DFT results

When the (11-20) surface of YZrPSe [R3m] (3.8 Å film) is calculated with PBEsol, the density of states within about 0.2 eV of the Fermi level is 0.947 states/eV per atom. We ran TM on LiSn7Se8 [I4/mmm] (far pair) (remark: doubtful: it includes the strain energy of another functional's geometry) and found that its interaction energy of the pair (negative for attraction) is 0.192 eV. We ran r2SCAN on neutral antisite phosphorus on the lithium sublattice in β-lithium ferrophosphate (simulation box of 28 atoms) and found that its mean outward shift of the defect site's first shell of neighbours is 0.093 Å and its largest shift of a host atom is 0.208 Å. When Ti3SiC [#62] is calculated with HISS, the calculated band gap is 0.00 eV. We ran PBEsol on a nitrogen dopant on a carbon site (next to 2 Ti and 4 Zr) in zirconium titanium carbide (ZrTi2C3) [#139] (1 out of 15) and found that its density of states within about 0.4 eV of the Fermi level is 0.180 states/eV per atom. When Zn substituting for Sn in WNi9Sn2 [P4/mmm] (1 in 8) is calculated with r2SCAN, the lattice constant a is 3.647 Å, the lattice constant c is 10.93 Å, the mean distance from the doped site to its 12 nearest neighbours is 2.554 Å and the change in volume per atom is -1.124 %. We ran PBEsol on a zinc dopant on a tin site in zirconium tin antimonide (Zr5SnSb2) [#15] (1 out of 4) and found that its density of states within about 0.4 eV of the Fermi level is 0.752 states/eV per atom. When the (101) facet of lanthanum cobalt arsenide (LaCoAs2) [#129] (film thickness 10.9 Å) is calculated with r2SCAN (remark: doubtful: the cells may be in different spin or electronic states, so their differences needn't come from the stated change), the density of states within about 0.2 eV of the Fermi level is 0.452 states/eV per atom, the spin polarisation near the Fermi level is 10.21 % and the largest spin moment on one atom is 1.046 μB. We ran PBEsol on the (11-20) surface of BaMg2Zn2Ge2 [R-3m] (6.7 Å film) and found that its work function is 3.53 eV. When a Rb3OI(11-20) slab [#194] (film thickness 11.6 Å) is calculated with LDA, the calculated band gap is 0.60 eV. When N substituting for O (site 2 of 8) in Ta2NbSbO10 [Cm] (10% N) is calculated with LDA, the net spin moment of the cell is 1 μB and the largest spin moment on one atom is 0.571 μB. When a Mg3Zn3S5Se(010) slab [#8] (film thickness 5.9 Å) is calculated with LDA, the ionization energy is 5.99 eV.